With PBE+D3(BJ), we obtain for trigonal VSe₂ (P3̄m1, no. 164) (remark: not the ground state) an enthalpy of formation of -0.7 eV per atom. With TPSS, we obtain for orthorhombic Sb₃AlAs₄ (Pmm2, no. 25) (remark: doubtful: it includes the strain energy of another functional's geometry) an enthalpy of formation of 0.0 eV per atom. With PBEsol, we obtain for trigonal BAlSb₂ (P3m1, no. 156) an enthalpy of formation of 0.3 eV per atom. With PET-OMat-S (machine-learned potential), we obtain for rhombohedral Pb₃CdSe₂S₂ (R3m, no. 160) (2/2 SL) an enthalpy of formation of -0.5 eV per atom.